First-principles data

We ran r2SCAN meta-GGA on Sn4RbCs3Sb4 in Cm and found that its average distance from Sb to its 3 nearest neighbors is 2.941 angstrom.